Computed values

PET-OMAD, anharmonic (SCPH), static frequency at 300 K, on a structure that the potential relaxed and DFT didn't gives NaIrSe2 (No. 227) (temperature: 300) a static SCPH frequency of the lowest zone-center optical mode at 300 K using an MLIP of 49 cm⁻¹.